DFT results

compound & symmetry & theory & average nearest-neighbor distance at the 4-coordinate Zr site [angstrom] \\
\hline
GeZr₂O₆ & C2, no. 5 & PBEsol & 1.983 \\
ZrTi₂O₆ & C2, no. 5 & PBEsol & 1.955 \\
ZrGeSiO₆ & P2, no. 3 & r2SCAN & 1.951 \\
ZrTi₅C₂N₂ & C2, no. 5 & r2SCAN & 2.238 \\
Zr₃SiGe₂O₁₂ & P2, no. 3 & PBE & 1.961 \\
ZrSi₃O₈ & C2, no. 5 & PBEsol & 1.949 \\
ZrGeSiS₆ & P2, no. 3 & PBE & 2.397 \\
HfZrS₂Se₂ & C2, no. 5 & PBEsol & 2.466 \\
ZrGeSiN₄ & Pm, no. 6 & PBE & 2.042 \\
ZrGe₃Si₂N₈ & Pm, no. 6 & PBEsol & 2.007 \\
ZrSi₅Ge₆ & Cm, no. 8 & r2SCAN & 2.704 \\
ZrSiO₄ & P2, no. 3 & PBEsol & 1.969 \\
ZrPbSi₂Ge₄ & Pm, no. 6 & PBE & 2.720 \\
ZrSiN2O & Cc & PBE & 2.085 \\
Zr3Ge2SiN8 & Pm & r2SCAN & 2.054 \\